{"compound": "Si(001)-2×1:H (otherwise fully H-covered) at −1.5% in-plane strain", "system": "reaction Cl* + H* → HCl(g) (recombinative desorption; both atoms leave one Si atom) with both atoms from the first of two neighbouring top atoms that aren't dimerised (SiH-Cl and SiH-H), cell cross-section 2.29 nm² parallel to the surface", "method": "r²SCAN+rVV10", "remark": "this method missed its lab check on barriers", "ΔE‡ [eV]": 2.64, "reverse barrier from the adsorbed products [eV]": 0.51}
{"compound": "amorphous SiO2 with 4.1 OH per nm²", "system": "reaction [C2H3O2]* + Ru(acac)3 → acac* + [C2H3O2]Ru(acac)2 (Ru(acac)3 = tris(acetylacetonato)ruthenium) at a full inhibitor layer of acetic acid (bound by AcOH + OH* → C2H3O2* + H2O; 3.4 per nm²), 1.45 nm² cell", "method": "HSE06-D3(BJ)//r²SCAN+rVV10", "remark": "not checked against measurements; crowded by its periodic images; from a constrained structure, not a true saddle; one patch of a glass that a learned potential made; the slab has a lower form", "transition-state energy relative to the adsorbed state [eV]": 2.57}